Simulation summary

gaseous TeMe(OSiMe3), name: methyl(trimethylsiloxo)tellurium
functional: ωB97M-V//ωB97X-D3(BJ)
remark: not checked against measurements
VIE: 7.85 eV
IE_ad: 7.50 eV
AEA: 0.86 eV
anion vertical detachment energy: 2.21 eV

substitutional Ni on the Si sublattice at the Σ5 (310)[001] symmetric tilt boundary in fluorite CoSi2, boundary loaded with 1.12 solute atoms per nm²
functional: LAK + Landauer transport
remark: the same calculation in r2SCAN missed its lab check on pure metals' clean boundaries; a lower structure may exist; may not be converged
added area-specific resistance vs. the undoped boundary: -0.21 fΩ m²
area-specific resistance: 2.26 fΩ m²
mean reflection coefficient for electrons: 64.0 %
area-normalised Landauer conductance, G/A: 0.2828 ×10¹⁵ S/m²

zinc-blende CdTe (space group F-43m), interstitial Ar, with the pure elements as reservoirs
functional: HSE06
remark: a lower state may be missing; not checked against measurements
defect formation energy with EF halfway between the VBM and CBM: 2.10 eV
lowest-formation-energy charge state at midgap: 0.00 e
formation energy at the VBM for charge state 0: 2.10 eV

cubic Sc2O3 (space group Ia-3), Br on O's site
functional: DD-RSH-CAM
remark: a further charge may be stable; this method missed its lab check
lowest stable charge state: -1 e

a-SiC:H with 42 at.% H (modeled as Si40C44H60), reaction Si-CH3 + CH3OH → Si-OCH3 + CH4 of one molecule with one Si-CH3 bond, site picked for a low product: 1.89 Å bond, attacked Si coordinated by 4 C, leaving C coordinated by 3 H and 1 Si at 104°, 109°, 122° to the bond
functional: PBE0-D3(BJ) on r2SCAN+rVV10 geometries
remark: the glass is a bond-switching model
calculated Γ-point band gap of the cell before the molecule is introduced: 4.32 eV
calculated Γ-point band gap of the supercell in the pre-reaction complex: 4.33 eV
calculated Eg(Γ) at the transition state: 4.29 eV
calculated supercell band gap at Γ in the product state: 4.33 eV

Ni2Si (space group Pnma), Co migration by the vacancy mechanism, on Ni's site, paired with a vacancy of Ni, axes b < a < c
functional: optB86b-vdW on r2SCAN geometries
remark: the same calculation in r2SCAN missed its lab check
activation energy of diffusion at a fixed vacancy concentration: 1.28 eV

SiI2N(C(CH3)(NCH3))(CH3)* → SiIN(C(CH3)(NCH3))(CH3)* + I* over NiSi(010), Ni/Si termination, axes b < a < c
functional: RPBE//rev-vdW-DF2
remark: not checked against measurements
reaction energy E_rxn, non-interacting separate adsorbates: -0.70 eV

galena (PbS) (space group Fm-3m), As on Pb's site
functional: DD-RSH-CAM
remark: this method missed its lab check
highest stable defect charge state: 1 e
lowest stable charge state: 0.00 e